DFT results

Calculations on SrGe2O5 [P-1] with PBE0 yield a total magnetic moment per atom of 0.00 μ_B/atom.